Simulation summary

| Crystal | Space group | Theory | Remark | Result |
|---|---|---|---|---|
| VCrRuGa | F-43m | SCAN+rVV10 | doubtful | calculated band gap 0.00 eV |
| Ta₂Mo | C2/m, monoclinic | PBEsol | - | DOS near E_F (about ±0.4 eV) 0.861 states/eV per atom |